Ru2YCP (Cmcm, #63)
functional: optB88-vdW
calculated band gap: 0.00 eV

HfZr5AlSb2 (Amm2)
functional: HSE12
calculated band gap: 0.00 eV

CrAl12 (Im-3), (001) surface, 11.2 Å film
functional: HSE06
calculated band gap: 0.00 eV

(100) Al8Rh surface (I4/mmm, #139), 12.6 Å thick film
functional: r2SCAN+SOC
calculated band gap: 0.00 eV

Ag2GeSTe2 (Cmc2_1, #36)
functional: HSE06
calculated band gap: 0.72 eV

TlMoOCl4 (C2, #5), isolated sheet, 1 ML
functional: HSE12s
calculated band gap: 2.16 eV

(11-20) CuNiCo4 surface (P3m1, #156), 7.4 Å thick film
functional: PBEsol
calculated band gap: 0.00 eV

AgV2O6 (P-1, #2)
functional: HSE06
calculated band gap: 1.85 eV

(100) Ga2MoTa2 surface (P4/mbm, #127), 10.0 Å thick film
functional: PBEsol
calculated band gap: 0.00 eV

In2TeMoO8 (Cmmm, #65)
functional: HISS
remark: doubtful
calculated band gap: 1.34 eV

CaZnIn (P-62m), (10-10) surface, 12.6 Å film
functional: HSE06
calculated band gap: 0.00 eV

(010) NiCuMg2Ge2 surface (Ibam, #72), 6.2 Å thick film
functional: r2SCAN+rVV10
calculated band gap: 0.00 eV

In2Pd4La, film, in (101) orientation,, thickness ≈ 9 Å, indices referred to the ordered cell, Cd substituted for the outermost In
functional: HSE06
calculated band gap: 0.00 eV

(001) GaPd5Pt6 surface (Immm, #71), 11.7 Å thick film
functional: LDA
calculated band gap: 0.00 eV

YAgS2 (P-421m)
functional: HSE06
calculated band gap: 2.25 eV

(110) CdLiBO3 surface (P-1, #2), 8.8 Å thick film
functional: HSEsol
calculated band gap: 3.90 eV

Sn2Mo2Se5S3 (Pm, #6)
functional: rev-vdW-DF2
calculated band gap: 0.00 eV

(100) Mo8W surface (I4/mmm, #139), 9.4 Å thick film
functional: HSE06
calculated band gap: 0.00 eV

(110) Al5Fe3 surface (P4/mmm, #123), 4.1 Å thick film
functional: HSE06
calculated band gap: 0.00 eV

Hf3Ba3As2P4 (P-1, #2)
functional: HSE06
calculated band gap: 0.00 eV

Zn6Mg6Ca (P6/mmm, #191)
functional: HSE06
calculated band gap: 0.00 eV

(110) InZnAgTi surface (P4mm, #99), 6.3 Å thick film
functional: HSE06
calculated band gap: 0.00 eV

Mg3Au2Ag2 (R-3m), (0001) surface, 13.4 Å film
functional: HSE06
calculated band gap: 0.00 eV

SnBe2Li4Ge (P-4m2, #115)
functional: LDA
remark: doubtful: the gap is so narrow that the bands may be crossed or inverted
calculated band gap: 0.05 eV